Computed values

Within r²SCAN+U, langasite-type Ba<sub>3</sub>Co<sub>3</sub>(TeO<sub>6</sub>)(PO<sub>4</sub>)<sub>2</sub> (calculated at 300 K) is found to have an a-axis lattice thermal conductivity of a single 100 nm grain of 0.99 W m-1 K-1, an intragranular κ<sub>lat</sub> along the b axis (grain size 100 nm) of 0.99 W m-1 K-1 and a single-grain lattice thermal conductivity κ<sub>l</sub> (c axis, 100 nm grain) of 1.7 W m-1 K-1.
HgCd<sub>2</sub>Se<sub>3</sub> (space group Cc) (calculated at 300 K) was studied in r²SCAN+rVV10, where its a-axis lattice thermal conductivity of a single 100 nm grain equals 0.58 W m-1 K-1, its intragranular κ<sub>lat</sub> along the b axis (grain size 100 nm) equals 0.51 W m-1 K-1 and its single-grain lattice thermal conductivity κ<sub>l</sub> (c axis, 100 nm grain) equals 0.61 W m-1 K-1.
Within r²SCAN, CuSb3(PO4)6 (space group R3) (at 300 K) is found to have an a-axis lattice thermal conductivity of a single 100 nm grain of 1.6 W m-1 K-1, an intragranular κ<sub>lat</sub> along the b axis (grain size 100 nm) of 1.6 W m-1 K-1 and a single-grain lattice thermal conductivity κ<sub>l</sub> (c axis, 100 nm grain) of 1.6 W m-1 K-1.
Within r²SCAN+U, CrZrO4 (space group P2/c) (at 600 K) is found to have an a-axis lattice thermal conductivity of a single 100 nm grain of 4.4 W m-1 K-1, an intragranular κ<sub>lat</sub> along the b axis (grain size 100 nm) of 3.2 W m-1 K-1 and a single-grain lattice thermal conductivity κ<sub>l</sub> (c axis, 100 nm grain) of 4.5 W m-1 K-1.
BaGa<sub>2</sub>Se<sub>2</sub>S<sub>2</sub> (space group Cccm) (calculated at 300 K) was studied in r²SCAN+rVV10, where its a-axis lattice thermal conductivity of a single 100 nm grain equals 4.0 W m-1 K-1, its intragranular κ<sub>lat</sub> along the b axis (grain size 100 nm) equals 1.6 W m-1 K-1 and its single-grain lattice thermal conductivity κ<sub>l</sub> (c axis, 100 nm grain) equals 1.2 W m-1 K-1.
Within r²SCAN+rVV10, BaUP<sub>2</sub>S<sub>8</sub> (space group P4<sub>2</sub>/mbc) (calculated at 600 K) is found to have an a-axis lattice thermal conductivity of a single 100 nm grain of 0.58 W m-1 K-1, an intragranular κ<sub>lat</sub> along the b axis (grain size 100 nm) of 0.58 W m-1 K-1 and a single-grain lattice thermal conductivity κ<sub>l</sub> (c axis, 100 nm grain) of 0.87 W m-1 K-1.
CaBiO<sub>2</sub>Cl (space group P2<sub>1</sub>/m) (calculated at 600 K) was studied in r²SCAN, where its a-axis lattice thermal conductivity of a single 100 nm grain equals 0.68 W m-1 K-1, its intragranular κ<sub>lat</sub> along the b axis (grain size 100 nm) equals 2.3 W m-1 K-1 and its single-grain lattice thermal conductivity κ<sub>l</sub> (c axis, 100 nm grain) equals 1.3 W m-1 K-1.
SrRh<sub>2</sub>(P<sub>2</sub>O<sub>7</sub>)<sub>2</sub> (space group P-1) (calculated at 600 K) was studied in r²SCAN, where its a-axis lattice thermal conductivity of a single 100 nm grain equals 1.7 W m-1 K-1, its intragranular κ<sub>lat</sub> along the b axis (grain size 100 nm) equals 1.8 W m-1 K-1 and its single-grain lattice thermal conductivity κ<sub>l</sub> (c axis, 100 nm grain) equals 1.6 W m-1 K-1.
Ruddlesden-Popper SrSm<sub>2</sub>Al<sub>2</sub>O<sub>7</sub> (calculated at 600 K) was studied in r²SCAN, where its a-axis lattice thermal conductivity of a single 100 nm grain equals 3.8 W m-1 K-1, its intragranular κ<sub>lat</sub> along the b axis (grain size 100 nm) equals 3.8 W m-1 K-1 and its single-grain lattice thermal conductivity κ<sub>l</sub> (c axis, 100 nm grain) equals 2.7 W m-1 K-1.
Within r²SCAN, Na<sub>4</sub>RuH<sub>6</sub> (space group R-3c) (calculated at 300 K) is found to have an a-axis lattice thermal conductivity of a single 100 nm grain of 2.3 W m-1 K-1, an intragranular κ<sub>lat</sub> along the b axis (grain size 100 nm) of 2.3 W m-1 K-1 and a single-grain lattice thermal conductivity κ<sub>l</sub> (c axis, 100 nm grain) of 2.9 W m-1 K-1.
Within r²SCAN, NaNd2OsO6 (space group P21/c) (at 600 K) is found to have an a-axis lattice thermal conductivity of a single 100 nm grain of 1.5 W m-1 K-1, an intragranular κ<sub>lat</sub> along the b axis (grain size 100 nm) of 1.6 W m-1 K-1 and a single-grain lattice thermal conductivity κ<sub>l</sub> (c axis, 100 nm grain) of 1.3 W m-1 K-1.
CaCuO2 (space group Cmcm) (at 300 K) was studied in r²SCAN, where its a-axis lattice thermal conductivity of a single 100 nm grain equals 4.2 W m-1 K-1, its intragranular κ<sub>lat</sub> along the b axis (grain size 100 nm) equals 4.3 W m-1 K-1 and its single-grain lattice thermal conductivity κ<sub>l</sub> (c axis, 100 nm grain) equals 7.7 W m-1 K-1.
Within r²SCAN, Rb<sub>2</sub>Pt(IO<sub>3</sub>)<sub>6</sub> (space group R-3) (calculated at 600 K) is found to have an a-axis lattice thermal conductivity of a single 100 nm grain of 0.88 W m-1 K-1, an intragranular κ<sub>lat</sub> along the b axis (grain size 100 nm) of 0.88 W m-1 K-1 and a single-grain lattice thermal conductivity κ<sub>l</sub> (c axis, 100 nm grain) of 0.83 W m-1 K-1.
Sr2Bi2O2Se3 (space group C2/m) (at 300 K) was studied in r²SCAN, where its a-axis lattice thermal conductivity of a single 100 nm grain equals 0.73 W m-1 K-1, its intragranular κ<sub>lat</sub> along the b axis (grain size 100 nm) equals 2.1 W m-1 K-1 and its single-grain lattice thermal conductivity κ<sub>l</sub> (c axis, 100 nm grain) equals 0.70 W m-1 K-1.
stannite-type Cu<sub>2</sub>CoSnS<sub>4</sub> (calculated at 300 K) was studied in r²SCAN, where its a-axis lattice thermal conductivity of a single 100 nm grain equals 4.6 W m-1 K-1, its intragranular κ<sub>lat</sub> along the b axis (grain size 100 nm) equals 4.6 W m-1 K-1 and its single-grain lattice thermal conductivity κ<sub>l</sub> (c axis, 100 nm grain) equals 3.8 W m-1 K-1.
Within r²SCAN, GaRuF<sub>6</sub> (space group R-3) (calculated at 600 K) is found to have an a-axis lattice thermal conductivity of a single 100 nm grain of 4.5 W m-1 K-1, an intragranular κ<sub>lat</sub> along the b axis (grain size 100 nm) of 4.5 W m-1 K-1 and a single-grain lattice thermal conductivity κ<sub>l</sub> (c axis, 100 nm grain) of 6.2 W m-1 K-1.
Sr2SnO4 (space group Pbam) (at 300 K) was studied in r²SCAN, where its a-axis lattice thermal conductivity of a single 100 nm grain equals 4.2 W m-1 K-1, its intragranular κ<sub>lat</sub> along the b axis (grain size 100 nm) equals 4.7 W m-1 K-1 and its single-grain lattice thermal conductivity κ<sub>l</sub> (c axis, 100 nm grain) equals 7.5 W m-1 K-1.
Within r²SCAN, MgSb2O4 (space group P42/mbc) (at 300 K) is found to have an a-axis lattice thermal conductivity of a single 100 nm grain of 2.6 W m-1 K-1, an intragranular κ<sub>lat</sub> along the b axis (grain size 100 nm) of 2.6 W m-1 K-1 and a single-grain lattice thermal conductivity κ<sub>l</sub> (c axis, 100 nm grain) of 4.5 W m-1 K-1.
Fe<sub>3</sub>Ga<sub>4</sub> (space group C2/m) (calculated at 300 K) was studied in r²SCAN (remark: metallic, and in good metals electrons carry most of the heat; the lattice part leaves out scattering by electrons, so may be too high), where its a-axis lattice thermal conductivity of a single 100 nm grain equals 1.8 W m-1 K-1, its intragranular κ<sub>lat</sub> along the b axis (grain size 100 nm) equals 1.6 W m-1 K-1 and its single-grain lattice thermal conductivity κ<sub>l</sub> (c axis, 100 nm grain) equals 1.9 W m-1 K-1.
Within r²SCAN, BaSr<sub>2</sub>AlO<sub>4</sub>F (space group I4/mcm) (calculated at 300 K) is found to have an a-axis lattice thermal conductivity of a single 100 nm grain of 2.7 W m-1 K-1, an intragranular κ<sub>lat</sub> along the b axis (grain size 100 nm) of 2.7 W m-1 K-1 and a single-grain lattice thermal conductivity κ<sub>l</sub> (c axis, 100 nm grain) of 2.6 W m-1 K-1.
Li<sub>3</sub>GdP<sub>2</sub> (space group P-3m1) (calculated at 600 K) was studied in r²SCAN, where its a-axis lattice thermal conductivity of a single 100 nm grain equals 1.9 W m-1 K-1, its intragranular κ<sub>lat</sub> along the b axis (grain size 100 nm) equals 1.9 W m-1 K-1 and its single-grain lattice thermal conductivity κ<sub>l</sub> (c axis, 100 nm grain) equals 1.3 W m-1 K-1.
Within r²SCAN+U, CaTiF<sub>5</sub> (space group C2/c) (calculated at 300 K) is found to have an a-axis lattice thermal conductivity of a single 100 nm grain of 2.6 W m-1 K-1, an intragranular κ<sub>lat</sub> along the b axis (grain size 100 nm) of 1.6 W m-1 K-1 and a single-grain lattice thermal conductivity κ<sub>l</sub> (c axis, 100 nm grain) of 2.1 W m-1 K-1.
Within r²SCAN, MgPdPt2O6 (space group Cmmm) (at 600 K) is found to have an a-axis lattice thermal conductivity of a single 100 nm grain of 7.0 W m-1 K-1, an intragranular κ<sub>lat</sub> along the b axis (grain size 100 nm) of 5.7 W m-1 K-1 and a single-grain lattice thermal conductivity κ<sub>l</sub> (c axis, 100 nm grain) of 11 W m-1 K-1.
Within r²SCAN+rVV10, Rb<sub>2</sub>MnSe<sub>2</sub> (space group Ibam) (calculated at 300 K) is found to have an a-axis lattice thermal conductivity of a single 100 nm grain of 0.74 W m-1 K-1, an intragranular κ<sub>lat</sub> along the b axis (grain size 100 nm) of 0.61 W m-1 K-1 and a single-grain lattice thermal conductivity κ<sub>l</sub> (c axis, 100 nm grain) of 1.4 W m-1 K-1.
Within r²SCAN, ZnP<sub>2</sub>S<sub>6</sub> (space group C2/c) (calculated at 600 K) is found to have an a-axis lattice thermal conductivity of a single 100 nm grain of 1.1 W m-1 K-1, an intragranular κ<sub>lat</sub> along the b axis (grain size 100 nm) of 0.95 W m-1 K-1 and a single-grain lattice thermal conductivity κ<sub>l</sub> (c axis, 100 nm grain) of 1.2 W m-1 K-1.
Ba2BiFeS5 (space group Pnma) (at 300 K) was studied in r²SCAN+rVV10, where its a-axis lattice thermal conductivity of a single 100 nm grain equals 0.97 W m-1 K-1, its intragranular κ<sub>lat</sub> along the b axis (grain size 100 nm) equals 1.2 W m-1 K-1 and its single-grain lattice thermal conductivity κ<sub>l</sub> (c axis, 100 nm grain) equals 0.87 W m-1 K-1.
PdCrO4 (space group Cmmm) (at 600 K) was studied in r²SCAN, where its a-axis lattice thermal conductivity of a single 100 nm grain equals 8.5 W m-1 K-1, its intragranular κ<sub>lat</sub> along the b axis (grain size 100 nm) equals 10 W m-1 K-1 and its single-grain lattice thermal conductivity κ<sub>l</sub> (c axis, 100 nm grain) equals 19 W m-1 K-1.
NaGeO(AsO<sub>4</sub>) (space group C2/c) (calculated at 600 K) was studied in r²SCAN, where its a-axis lattice thermal conductivity of a single 100 nm grain equals 2.5 W m-1 K-1, its intragranular κ<sub>lat</sub> along the b axis (grain size 100 nm) equals 2.4 W m-1 K-1 and its single-grain lattice thermal conductivity κ<sub>l</sub> (c axis, 100 nm grain) equals 3.0 W m-1 K-1.
monoclinic GeP (calculated at 300 K) was studied in r²SCAN+rVV10, where its a-axis lattice thermal conductivity of a single 100 nm grain equals 3.2 W m-1 K-1, its intragranular κ<sub>lat</sub> along the b axis (grain size 100 nm) equals 22 W m-1 K-1 and its single-grain lattice thermal conductivity κ<sub>l</sub> (c axis, 100 nm grain) equals 4.6 W m-1 K-1.
Within r²SCAN, BaNdInO<sub>4</sub> (space group P2<sub>1</sub>/c) (calculated at 300 K) is found to have an a-axis lattice thermal conductivity of a single 100 nm grain of 1.5 W m-1 K-1, an intragranular κ<sub>lat</sub> along the b axis (grain size 100 nm) of 1.7 W m-1 K-1 and a single-grain lattice thermal conductivity κ<sub>l</sub> (c axis, 100 nm grain) of 1.5 W m-1 K-1.
Within r²SCAN, Cs<sub>2</sub>SnAs<sub>2</sub>O<sub>6</sub> (space group P-3m1) (calculated at 600 K) is found to have an a-axis lattice thermal conductivity of a single 100 nm grain of 1.6 W m-1 K-1, an intragranular κ<sub>lat</sub> along the b axis (grain size 100 nm) of 1.6 W m-1 K-1 and a single-grain lattice thermal conductivity κ<sub>l</sub> (c axis, 100 nm grain) of 0.34 W m-1 K-1.
Cu2CoO3 (space group Pmmn) (at 300 K) was studied in r²SCAN+U, where its a-axis lattice thermal conductivity of a single 100 nm grain equals 13 W m-1 K-1, its intragranular κ<sub>lat</sub> along the b axis (grain size 100 nm) equals 7.3 W m-1 K-1 and its single-grain lattice thermal conductivity κ<sub>l</sub> (c axis, 100 nm grain) equals 4.5 W m-1 K-1.